Computed values

Compound  Symmetry  Case  Theory  Result
Rh3P3I5Br  P31m  -  rVV10  lowest zone-centre optic mode frequency (negative when imaginary) 40.91 1/cm
A15 Fe  -  -  HSE06  lowest zone-centre optic mode frequency (negative when imaginary) -81.76 1/cm
CoB  Pnma  -  HSE06  lowest zone-centre optic mode frequency (negative when imaginary) 197.0 1/cm
Cd2Si2P3Sb  C2  on the lattice of Cd2Si2P3As  r2SCAN  lowest zone-centre optic mode frequency (negative when imaginary) 51.15 1/cm
ordered Zr0.5Ti0.5NiGe2  P4mm  under an applied pressure of 10 GPa  r2SCAN  lowest zone-centre optic mode frequency (negative when imaginary) 108.5 1/cm
Pt2AgAu5  I4/mmm  -2% axial strain in the [110] direction  PET-OMAD-S (machine-learned potential)  lowest zone-centre optic mode frequency (negative when imaginary) 65.66 1/cm
SrTa2S5O  Cm  +1% axial strain in the [001] direction  r2SCAN  lowest zone-centre optic mode frequency (negative when imaginary) -46.41 1/cm; average ε∞ 7.129; static refractive index n(0) averaged over directions 2.670
BiFeB2O6  R-3  in the unit cell of YFeB2O6  PET-OMat-S (machine-learned potential)  lowest zone-centre optic mode frequency (negative when imaginary) 115.5 1/cm